Relaxed structures from a DFT study of Ti at the Σ11 (332)[1-10] symmetric tilt grain boundary in fcc Al

They can include metastable forms and reference structures, such as a clean host or a free molecule. Learned potentials proposed many of the starting structures, and made any amorphous part.

A slab (Al203Ti), relaxed in r2SCAN with the first 30 atoms held:
204
Lattice="8.4739 0 0 0 13.2488 0 0 0 41.64" pbc="T T F"
Al 0.709 12.989 18.956
Al 3.534 12.989 18.956
Al 6.359 12.989 18.956
Al 2.122 10.526 19.146
Al 4.946 10.526 19.146
Al 7.771 10.526 19.146
Al 0.709 8.009 19.577
Al 3.534 8.009 19.577
Al 6.359 8.009 19.577
Al 0.709 3.292 20.219
Al 3.534 3.292 20.219
Al 6.359 3.292 20.219
Al 2.122 5.7 20.193
Al 4.946 5.7 20.193
Al 7.771 5.7 20.193
Al 0.709 9.916 21.426
Al 3.534 9.916 21.426
Al 6.359 9.916 21.426
Al 2.122 12.325 21.452
Al 4.946 12.325 21.452
Al 7.771 12.325 21.452
Al 0.709 1.384 22.068
Al 3.534 1.384 22.068
Al 6.359 1.384 22.068
Al 2.122 3.902 22.499
Al 4.946 3.902 22.499
Al 7.771 3.902 22.499
Al 0.709 6.365 22.689
Al 3.534 6.365 22.689
Al 6.359 6.365 22.689
Al 2.152 3.141 6.397
Al 4.978 3.142 6.397
Al 7.801 3.142 6.399
Al 0.736 0.78 6.789
Al 3.561 0.78 6.787
Al 6.385 0.779 6.787
Al 2.142 11.675 7.184
Al 4.968 11.675 7.177
Al 7.791 11.674 7.179
Al 0.729 9.318 7.6
Al 3.554 9.317 7.598
Al 6.378 9.318 7.6
Al 2.144 6.954 8.01
Al 4.969 6.954 8.014
Al 7.794 6.954 8.015
Al 0.732 4.572 8.363
Al 3.557 4.572 8.362
Al 6.381 4.571 8.364
Al 2.14 2.101 8.92
Al 4.965 2.1 8.921
Al 7.789 2.1 8.922
Al 0.728 12.936 9.344
Al 3.554 12.935 9.343
Al 6.378 12.936 9.34
Al 2.138 10.535 9.758
Al 4.963 10.536 9.755
Al 7.787 10.535 9.757
Al 0.726 8.135 10.188
Al 3.549 8.135 10.188
Al 6.374 8.135 10.19
Al 2.138 5.72 10.578
Al 4.963 5.72 10.579
Al 7.789 5.72 10.579
Al 0.729 3.33 10.996
Al 3.553 3.33 10.995
Al 6.378 3.33 10.995
Al 2.143 0.907 11.481
Al 4.968 0.906 11.48
Al 7.792 0.905 11.481
Al 0.729 11.729 11.904
Al 3.556 11.73 11.903
Al 6.38 11.731 11.904
Al 2.138 9.327 12.332
Al 4.961 9.327 12.331
Al 7.787 9.326 12.332
Al 0.719 6.919 12.729
Al 3.543 6.919 12.729
Al 6.369 6.918 12.729
Al 2.13 4.513 13.152
Al 4.955 4.512 13.151
Al 7.779 4.512 13.151
Al 0.719 2.116 13.603
Al 3.545 2.115 13.603
Al 6.369 2.115 13.603
Al 2.133 12.948 14.026
Al 4.959 12.947 14.029
Al 7.782 12.947 14.029
Al 0.721 10.56 14.491
Al 3.545 10.559 14.492
Al 6.37 10.559 14.489
Al 2.13 8.135 14.887
Al 4.955 8.136 14.886
Al 7.779 8.135 14.887
Al 0.716 5.726 15.28
Al 3.541 5.726 15.28
Al 6.366 5.726 15.281
Al 2.126 3.313 15.733
Al 4.952 3.314 15.733
Al 7.776 3.314 15.732
Al 0.713 0.883 16.153
Al 3.538 0.883 16.153
Al 6.363 0.881 16.155
Al 2.128 11.775 16.665
Al 4.953 11.775 16.661
Al 7.778 11.775 16.661
Al 0.714 9.328 17.029
Al 3.54 9.328 17.029
Al 6.364 9.329 17.031
Al 2.124 6.916 17.438
Al 4.949 6.917 17.439
Al 7.773 6.916 17.438
Al 0.708 4.566 17.846
Al 3.534 4.567 17.847
Al 6.358 4.568 17.848
Al 2.124 2.054 18.245
Al 4.948 2.054 18.243
Al 7.774 2.054 18.243
Al 2.125 8.684 23.401
Al 4.95 8.681 23.398
Al 7.773 8.682 23.402
Al 0.711 11.192 23.8
Al 3.535 11.19 23.801
Al 6.361 11.19 23.798
Al 2.125 0.289 24.208
Al 4.949 0.29 24.204
Al 7.774 0.291 24.206
Al 0.716 2.699 24.617
Al 3.541 2.699 24.616
Al 6.365 2.705 24.614
Al 2.132 5.15 24.984
Al 4.951 5.149 24.98
Al 7.782 5.149 24.979
Al 0.719 7.506 25.486
Al 3.537 7.507 25.489
Al 6.365 7.505 25.481
Al 2.127 9.936 25.928
Al 4.953 9.939 25.918
Al 7.778 9.94 25.918
Al 0.719 12.344 26.37
Al 3.546 12.345 26.37
Al 6.37 12.352 26.367
Al 2.132 1.509 26.764
Al 4.958 1.508 26.762
Al 7.78 1.507 26.762
Al 0.727 3.934 27.15
Al 3.545 3.936 27.151
Al 6.372 3.929 27.151
Al 2.136 6.327 27.614
Al 4.963 6.317 27.604
Al 7.779 6.314 27.6
Al 6.373 8.733 28.024
Al 0.718 8.736 28.052
Al 3.552 8.735 28.053
Al 2.135 11.146 28.5
Al 4.963 11.137 28.502
Al 7.782 11.138 28.504
Al 0.722 0.306 28.921
Al 3.552 0.308 28.92
Al 6.375 0.286 28.925
Al 2.143 2.729 29.32
Al 4.964 2.709 29.32
Al 7.793 2.708 29.315
Al 0.729 5.124 29.743
Al 3.559 5.124 29.743
Al 6.379 5.098 29.723
Al 4.976 7.528 30.146
Al 7.786 7.524 30.148
Al 2.142 7.553 30.187
Al 6.384 9.937 30.655
Al 0.738 9.956 30.654
Al 3.552 9.957 30.653
Al 4.968 12.337 31.083
Al 7.793 12.34 31.082
Al 2.144 12.37 31.053
Al 0.729 1.529 31.454
Al 3.556 1.532 31.454
Al 6.379 1.513 31.458
Al 2.148 3.92 31.909
Al 4.97 3.924 31.883
Al 7.795 3.924 31.884
Al 0.746 6.334 32.295
Al 3.543 6.334 32.297
Al 6.385 6.342 32.26
Ti 2.15 8.731 32.69
Al 4.948 8.733 32.721
Al 7.823 8.736 32.724
Al 0.757 11.157 33.273
Al 3.542 11.156 33.27
Al 6.386 11.167 33.34
Al 2.144 0.31 33.616
Al 4.98 0.316 33.629
Al 7.785 0.319 33.62
Al 6.386 2.704 34.02
Al 0.723 2.674 34.061
Al 3.572 2.676 34.059
Al 4.983 5.08 34.422
Al 7.791 5.083 34.428
Al 2.148 5.021 34.505
Al 0.769 7.409 34.837
Al 3.538 7.409 34.841
Al 6.389 7.463 34.822
Al 2.155 9.759 35.307
Al 4.908 9.771 35.309
Al 7.877 9.768 35.309

A slab (Al203Ti), relaxed in r2SCAN with the first 30 atoms held:
204
Lattice="8.4739 0 0 0 13.2488 0 0 0 41.64" pbc="T T F"
Al 0.709 12.989 18.956
Al 3.534 12.989 18.956
Al 6.359 12.989 18.956
Al 2.122 10.526 19.146
Al 4.946 10.526 19.146
Al 7.771 10.526 19.146
Al 0.709 8.009 19.577
Al 3.534 8.009 19.577
Al 6.359 8.009 19.577
Al 0.709 3.292 20.219
Al 3.534 3.292 20.219
Al 6.359 3.292 20.219
Al 2.122 5.7 20.193
Al 4.946 5.7 20.193
Al 7.771 5.7 20.193
Al 0.709 9.916 21.426
Al 3.534 9.916 21.426
Al 6.359 9.916 21.426
Al 2.122 12.325 21.452
Al 4.946 12.325 21.452
Al 7.771 12.325 21.452
Al 0.709 1.384 22.068
Al 3.534 1.384 22.068
Al 6.359 1.384 22.068
Al 2.122 3.902 22.499
Al 4.946 3.902 22.499
Al 7.771 3.902 22.499
Al 0.709 6.365 22.689
Al 3.534 6.365 22.689
Al 6.359 6.365 22.689
Al 2.153 3.139 6.399
Al 4.979 3.139 6.397
Al 7.802 3.141 6.399
Al 0.736 0.78 6.792
Al 3.561 0.779 6.791
Al 6.385 0.779 6.791
Al 2.143 11.673 7.185
Al 4.968 11.673 7.183
Al 7.792 11.675 7.186
Al 0.73 9.316 7.6
Al 3.555 9.316 7.597
Al 6.38 9.316 7.599
Al 2.146 6.953 8.009
Al 4.97 6.953 8.008
Al 7.794 6.954 8.01
Al 0.734 4.572 8.363
Al 3.559 4.572 8.361
Al 6.382 4.572 8.361
Al 2.143 2.101 8.923
Al 4.966 2.101 8.922
Al 7.79 2.102 8.923
Al 0.729 12.935 9.346
Al 3.555 12.936 9.346
Al 6.378 12.936 9.346
Al 2.139 10.533 9.758
Al 4.963 10.533 9.757
Al 7.788 10.534 9.759
Al 0.726 8.134 10.188
Al 3.551 8.134 10.187
Al 6.375 8.134 10.187
Al 2.14 5.721 10.577
Al 4.965 5.72 10.577
Al 7.789 5.72 10.578
Al 0.731 3.331 10.996
Al 3.556 3.331 10.995
Al 6.379 3.33 10.996
Al 2.145 0.907 11.482
Al 4.969 0.907 11.482
Al 7.793 0.908 11.482
Al 0.732 11.73 11.905
Al 3.557 11.73 11.905
Al 6.381 11.73 11.905
Al 2.139 9.326 12.332
Al 4.963 9.326 12.333
Al 7.787 9.326 12.332
Al 0.721 6.918 12.729
Al 3.546 6.918 12.729
Al 6.37 6.918 12.729
Al 2.132 4.513 13.15
Al 4.956 4.513 13.151
Al 7.781 4.513 13.15
Al 0.721 2.116 13.604
Al 3.546 2.117 13.604
Al 6.371 2.117 13.604
Al 2.134 12.948 14.028
Al 4.959 12.949 14.028
Al 7.783 12.948 14.028
Al 0.721 10.559 14.49
Al 3.546 10.56 14.49
Al 6.37 10.56 14.49
Al 2.131 8.134 14.887
Al 4.955 8.135 14.886
Al 7.78 8.135 14.886
Al 0.718 5.726 15.279
Al 3.543 5.726 15.281
Al 6.367 5.726 15.28
Al 2.129 3.314 15.734
Al 4.953 3.315 15.733
Al 7.777 3.314 15.734
Al 0.715 0.883 16.155
Al 3.541 0.884 16.155
Al 6.363 0.884 16.155
Al 2.129 11.774 16.662
Al 4.954 11.774 16.661
Al 7.778 11.774 16.661
Al 0.715 9.328 17.029
Al 3.539 9.328 17.029
Al 6.364 9.328 17.028
Al 2.124 6.915 17.439
Al 4.949 6.915 17.44
Al 7.774 6.915 17.438
Al 0.71 4.568 17.849
Al 3.535 4.567 17.848
Al 6.36 4.566 17.848
Al 2.124 2.054 18.243
Al 4.948 2.055 18.244
Al 7.773 2.054 18.243
Al 2.123 8.675 23.403
Al 4.948 8.677 23.404
Al 7.772 8.678 23.405
Al 0.706 11.188 23.798
Al 3.534 11.188 23.798
Al 6.357 11.188 23.797
Al 2.123 0.288 24.204
Al 4.947 0.288 24.202
Al 7.772 0.288 24.202
Al 0.714 2.704 24.616
Al 3.535 2.704 24.612
Al 6.364 2.705 24.614
Al 4.952 5.147 24.982
Al 7.777 5.149 24.984
Al 2.125 5.15 24.984
Al 0.713 7.504 25.494
Al 3.536 7.506 25.489
Al 6.363 7.507 25.491
Al 2.123 9.934 25.913
Al 4.95 9.94 25.911
Al 7.773 9.935 25.915
Al 0.715 12.349 26.364
Al 3.538 12.346 26.362
Al 6.368 12.348 26.36
Al 2.124 1.511 26.759
Al 4.954 1.507 26.754
Al 7.782 1.512 26.757
Al 0.717 3.933 27.165
Al 3.541 3.933 27.156
Al 6.366 3.933 27.156
Al 2.132 6.313 27.621
Al 4.956 6.322 27.619
Al 7.78 6.312 27.619
Al 0.719 8.736 28.044
Al 3.544 8.736 28.045
Al 6.367 8.734 28.045
Al 2.129 11.137 28.492
Al 4.954 11.128 28.49
Al 7.782 11.134 28.493
Al 0.719 0.297 28.916
Al 3.543 0.285 28.897
Al 6.368 0.286 28.898
Al 2.137 2.696 29.319
Al 4.958 2.696 29.288
Al 7.782 2.698 29.319
Al 3.546 5.097 29.746
Al 6.376 5.095 29.746
Al 0.725 5.107 29.756
Al 2.137 7.538 30.16
Al 4.96 7.517 30.171
Al 7.782 7.535 30.16
Al 0.725 9.969 30.644
Al 3.549 9.95 30.662
Al 6.373 9.953 30.655
Al 4.961 12.329 31.046
Al 2.137 12.352 31.067
Al 7.788 12.356 31.066
Al 3.553 1.498 31.43
Al 6.37 1.494 31.43
Al 0.726 1.517 31.478
Al 2.131 3.89 31.902
Al 4.961 3.873 31.884
Al 7.791 3.893 31.906
Al 0.725 6.325 32.292
Al 3.547 6.29 32.296
Al 6.378 6.29 32.297
Al 2.145 8.733 32.716
Al 4.96 8.707 32.729
Al 7.775 8.729 32.717
Al 0.73 11.164 33.258
Al 3.555 11.204 33.293
Al 6.376 11.206 33.297
Al 2.138 0.342 33.646
Al 4.962 0.332 33.561
Al 7.791 0.338 33.65
Ti 0.722 2.705 33.973
Al 3.542 2.677 34.057
Al 6.38 2.678 34.057
Al 4.958 5.075 34.421
Al 2.112 5.036 34.477
Al 7.81 5.036 34.475
Al 0.726 7.422 34.828
Al 3.542 7.388 34.859
Al 6.388 7.388 34.86
Al 4.972 9.746 35.247
Al 2.143 9.761 35.248
Al 7.798 9.762 35.248
